Simulation summary

With r2SCAN, we obtain for the (0001) surface plane of La8Ir3 (R-3) (8.1 Å thick film) an E_surf of 0.71 J m-2.
Calculations on the (100) surface plane of Mg3Y2Co2 (Cmmm) (7.4 Å thick film) with HSE06 yield an E_vac − E_F of 3.42 eV.
Calculations on the (11-20) surface of YHfN2 (R-3m) (4.9 Å film) with PBEsol yield an E_surf of 2.87 J m-2.
With HSE06, we obtain for the (110) surface plane of Ta8Ir (I4/mmm) (6.8 Å thick film) a density of states within about 0.2 eV of the Fermi energy of 0.708 states/eV per atom.
With PBEsol, we obtain for Mg3PdAl3SnGe (P-6) a density of states within about 0.4 eV of the Fermi energy of 0.252 states/eV per atom, a Γ-point frequency of the computational cell's topmost phonon branch of 310.0 cm-1 and an E_mix (ref. Mg3PdAl3Ge2 and Mg3PdAl3Sn2, both P-62m) of 7.038 meV per atom.
Calculations on the (010) surface of In2GaAlSe6 (C2/c) (8.2 Å film) with SevenNet-0+D3(BJ) (machine-learned potential) yield an E_surf of 0.37 J m-2.
Calculations on the (11-20) surface plane of RhPd2In6 (P-3m1) (6.7 Å thick film) with r2SCAN (remark: doubtful) yield a density of states within about 0.2 eV of the Fermi energy of 0.492 states/eV per atom.
Calculations on the neutral C interstitial in CrFeIr2 (Pmm2) (32 atoms per supercell) with r²SCAN+rVV10 (remark: doubtful) yield a spin polarization near E_F of -5.40 %, a net μ_spin per cell of 8.282 μB and a max. atomic spin moment m_s of 2.756 μB.
Calculations on the (100) surface plane of Pd8InAl2 (C2/m) (19.3 Å thick film) with HSE12 yield a theoretical bandgap of 0.00 eV.
With optB88-vdW, we obtain for the (001) surface of Au3Ag2Zn2 (C2/m) (6.3 Å film) (remark: doubtful: it includes the strain energy of another functional's geometry) an E_surf of 1.61 J m-2.
Calculations on MnP-type IrSi (Pnma) with PBEsol yield a theoretical bandgap of 0.00 eV.
Calculations on the (100) surface of BaNiSi (P4/nmm) (12.0 Å film) with optB88-vdW yield a density of states within about 0.2 eV of the Fermi energy of 0.763 states/eV per atom.
Calculations on Zr4CoNi3Si4 (Pm) with PET-OMat-S (machine-learned potential) yield an E_f of -0.89 eV atom⁻¹.
With BEEF-vdW, we obtain for CuInTe2 (Pmn2_1) a density of states within about 0.4 eV of the Fermi energy of 0.118 states/eV per atom.
Calculations on the (001) surface plane of Ag4Cu3 (C2/m) (7.5 Å thick film) with HISS yield an E_vac − E_F of 3.94 eV.
With r²SCAN-L, we obtain for a neutral missing Ga atom in Zn2Ga2Al3 (P-1) (28 atoms per supercell) a density of states within about 0.4 eV of the Fermi energy of 0.370 states/eV per atom.